First-principles data

Q: What does LAK with a full core hole on r2SCAN geometries give for an O atom (neighbours In at 2.10 Å (which has 5 O), In at 2.12 Å (5 O), In at 2.13 Å (5 O); 2.85 Å from the defect) at an O vacancy (charge +2; the missing O was bonded to 1 In, 1 Ga and 1 Zn; nearest metals Zn at 2.3 Å, In at 2.6 Å, Ga at 2.7 Å, Zn at 3.2 Å and In at 3.4 Å) in amorphous InGaZnO4 (1 eV broadening, energy scale calibrated to ZnO's measured peak) (remark: not checked against measurements; a learned potential made the glass)?
A: The peak cross-section of the O K-edge absorption (1st of 3 peaks) is 1.24 Mb, the peak cross-section of the O K-edge absorption (2nd of 3 peaks) is 0.48 Mb and the peak cross-section of the O K-edge absorption (3rd of 3 peaks) is 0.51 Mb.

Task: estimate the r2SCAN with half a core hole result for an O atom (neighbours Zn at 1.93 Å (which has 4 O), Zn at 1.94 Å (4 O), In at 2.01 Å (5 O), Zn at 2.16 Å (5 O)) in amorphous multicomponent oxide with In, Ga and Zn cations in a mole ratio of 4:1:1 (defect-free, quenched sample 1, 1 eV broadening, energy scale calibrated to ZnO's measured peak) (remark: not checked against measurements; a learned potential made the glass).
Answer: peak cross-section of the O K-edge absorption (1st of 4 peaks) 1.04 Mb, peak cross-section of the O K-edge absorption (2nd of 4 peaks) 0.88 Mb, peak cross-section of the O K-edge absorption (3rd of 4 peaks) 0.87 Mb and peak cross-section of the O K-edge absorption (4th of 4 peaks) 0.56 Mb

Q: What does LAK with a full core hole on r2SCAN geometries give for an O atom (neighbours Ga at 1.82 Å (which has 4 O), Ga at 1.90 Å (4 O), In at 2.25 Å (5 O), In at 2.56 Å (7 O); 2.57 Å from the defect) at an O vacancy (charge +2; the missing O was bonded to 2 In and 1 Ga; nearest metals Ga at 2.5 Å, In at 2.5 Å, In at 2.6 Å, Ga at 2.7 Å and In at 3.4 Å) in amorphous In-Ga oxide (In:Ga = 1:1) (1 eV broadening, energy scale calibrated to ZnO's measured peak) (remark: not checked against measurements; a learned potential made the glass)?
A: The peak cross-section of the O K-edge absorption (1st of 4 peaks) is 1.06 Mb, the peak cross-section of the O K-edge absorption (2nd of 4 peaks) is 0.84 Mb, the peak cross-section of the O K-edge absorption (3rd of 4 peaks) is 0.55 Mb and the peak cross-section of the O K-edge absorption (4th of 4 peaks) is 0.34 Mb.